Simulation summary

crystal & space group & theory & remark & formation energy from the elements [eV atom⁻¹] & measured \\
\hline
HgAl$_3$GaSb$_4$Te & Pm & HSE06 & - & -0.3 & - \\
Ca$_2$AgInSe$_4$ & I-42m & PBEsol+D3 & doubtful: it includes the strain energy of another functional's geometry & -1.0 & - \\
Hg$_4$Tl$_8$TeSeO$_2$ & C2/m & MS0 & - & -0.3 & - \\
VMn2Zn & P4/mmm & SevenNet-l3i5 (machine-learned potential) & doubtful: it relaxed to a cell whose proportions differ from the given one's by over 8% & -0.1 & - \\
HCoO$_2$ & R-3m & r²SCAN+rVV10 & - & -1.3 & - \\
CoPt$_2$Ni$_3$ & P-3m1 & PBEsol & - & 0.0 & - \\
NaLiTeF$_6$ & P312 & LDA & - & -2.6 & - \\
ZnTiO$_3$ & P-1 & r2SCAN & - & -2.5 & ZnTiO3 (R-3): formation enthalpy = -309.1 kcal/mol, or -2.681 eV/atom (298 K) \\